When rhombohedral ZnInPSe (R3m) is calculated with derived from a search for surface states (r2SCAN+rVV10), the surface-to-bulk band gap ratio (semilocal DFT) is 100 %.